DFT (PBEsol) gives Zn2Ga3AlO8 [#166] (+5.4% [1-100]/[0001] shear strain) (remark: doubtful) a directionally averaged hole effective mass (harmonic mean) of 1.407 m0.
rev-vdW-DF2 predicts that Ge2S3H2 [#148] (remark: doubtful: two programs disagree under rev-vdW-DF2) has a directionally averaged hole effective mass (harmonic mean) of 6.848 m0.
rev-vdW-DF2 predicts that LaGeTe3 [#162] has a directionally averaged hole effective mass (harmonic mean) of 0.545 m0.
MVS predicts that RaCaScBiO6 [#216] (remark: doubtful) has a directionally averaged hole effective mass (harmonic mean) of 1.238 m0.
DFT (PBEsol) gives Mg3Be4STe6 [#160] a directionally averaged hole effective mass (harmonic mean) of 0.470 m0.
DFT (LDA) predicts that C6H9N3S2 [#4] ((001)-plane biaxial strain: +1.5%) (remark: doubtful) has a directionally averaged hole effective mass (harmonic mean) of 4.499 m0.
MS2 predicts that corundum-type Mg4Ta2O9 [#165] (remark: doubtful) has a directionally averaged hole effective mass (harmonic mean) of 1.305 m0.
rVV10 gives C7H7ClN2O [#2] (remark: doubtful) a directionally averaged hole effective mass (harmonic mean) of 4.733 m0.
DFT (LDA) gives SnGe3Se3Te [#6] (+3.38% [010]/[100] shear strain) (remark: doubtful: the gap is so narrow that the bands may be inverted) a directionally averaged hole effective mass (harmonic mean) of 0.275 m0.
DFT (LDA) predicts that C6Al2Cl10N2S4 [P-1] (-2% uniaxial strain along [001]) (remark: doubtful) has a directionally averaged hole effective mass (harmonic mean) of 2.416 m0.
r2SCAN+D3(BJ) gives C12H24N2S2 [P-1] (at 3 GPa) (remark: doubtful) a directionally averaged hole effective mass (harmonic mean) of 5.407 m0.
r2SCAN+rVV10 gives Sn4H8N2S2 [#15] ((001)-plane biaxial strain: -2%) a directionally averaged hole effective mass (harmonic mean) of 2.219 m0, a strain energy Es of 1.140 meV atom⁻¹ and an average in-plane stress (tensile positive) of -0.585 GPa.
DFT (PBEsol) gives CoPS [#29] (remark: doubtful) a directionally averaged hole effective mass (harmonic mean) of 0.506 m0.
DFT (PBEsol) predicts that Ga5N2P2As [#5] (C2 ordered phase) (remark: doubtful: it relaxed to a cell whose proportions differ from the given one's by over 8%) has a directionally averaged hole effective mass (harmonic mean) of 0.158 m0 and an energy relative to the ordered Imm2 structure of -2.066 meV atom⁻¹.
DFT (r2SCAN) gives K2LaReN4 [I-4] a directionally averaged hole effective mass (harmonic mean) of 2.474 m0.
LMBJ predicts that CsKPdSi2 [P3m1] (on the lattice of CsRbPdSi2) (remark: doubtful) has a directionally averaged hole effective mass (harmonic mean) of 0.705 m0.
DFT (PBEsol) gives Hg2Zn5Te7 [#119] a directionally averaged hole effective mass (harmonic mean) of 0.115 m0, a Voigt–Reuss–Hill shear modulus of 20.43 GPa, an aggregate Young's modulus Y (VRH) of 53.64 GPa, a second-order elastic constant C11 of 79.55 GPa and a second-order elastic constant C12 of 23.91 GPa.
rVV10 predicts that C6H4N2O [#14] (external pressure of 1 GPa) (remark: doubtful) has a directionally averaged hole effective mass (harmonic mean) of 4.508 m0.
MGGAC gives Rb2InBiBr6 [#225] a directionally averaged hole effective mass (harmonic mean) of 0.110 m0 and a median of the optical transition energies of 3.379 eV.
DFT (PBEsol) gives LuSiNO2 [#74] a directionally averaged hole effective mass (harmonic mean) of 0.573 m0 and a median of the optical transition energies of 8.696 eV.
TASK gives Co2BiAsS2 [#4] (keeping the Ir2BiAsS2 lattice) a directionally averaged hole effective mass (harmonic mean) of 0.584 m0.
DFT (PBEsol) predicts that Li6TaBiO8 [#42] (remark: doubtful) has a directionally averaged hole effective mass (harmonic mean) of 2.500 m0.
vdW-DF3-opt1 gives MgZnC [P-43m] a directionally averaged hole effective mass (harmonic mean) of 0.505 m0 and an energy relative to the ordered F-43m structure of 77.61 meV atom⁻¹.
PBEsol+D3 predicts that BaSr2CaS4 [#65] ((001)-plane biaxial strain: -2%) has a directionally averaged hole effective mass (harmonic mean) of 0.476 m0, a strain energy Es of 7.305 meV atom⁻¹ and an average in-plane stress (tensile positive) of -2.292 GPa.
MS1 gives InScGe2O7 [#5] (keeping the YScGe2O7 lattice) a directionally averaged hole effective mass (harmonic mean) of 1.460 m0.
HLE17 gives MgBi2O6 [#162] (remark: doubtful) a directionally averaged hole effective mass (harmonic mean) of 0.707 m0.
r2SCAN+rVV10 predicts that C3H6CrN2O6 [#11] (remark: doubtful) has a directionally averaged hole effective mass (harmonic mean) of 5.278 m0.
r2SCAN+D3(BJ) gives C4H6AuF6N2P [#205] (+2% [110] uniaxial strain, lateral dimensions fixed) (remark: doubtful: the cells may differ in a second way, such as a distortion that only some of them made, so their differences needn't come from the stated change) a directionally averaged hole effective mass (harmonic mean) of 8.143 m0 and a strain energy Es of -0.308 meV atom⁻¹.
DFT (PBEsol) gives BeHg2Te3 [#36] a directionally averaged hole effective mass (harmonic mean) of 0.119 m0, a Voigt–Reuss–Hill shear modulus of 19.83 GPa, an aggregate Young's modulus Y (VRH) of 52.17 GPa, a median of the optical transition energies of 3.046 eV and a Hill-averaged Poisson ratio of 0.315.
MS-B86bl gives PbBi2S4 [#63] (remark: doubtful) a directionally averaged hole effective mass (harmonic mean) of 0.659 m0.
r2SCAN+rVV10 gives C5H5N3Te [#2] (remark: doubtful) a directionally averaged hole effective mass (harmonic mean) of 2.202 m0.
DFT (r2SCAN) predicts that ZnPb4S5 [#166] has a directionally averaged hole effective mass (harmonic mean) of 0.187 m0.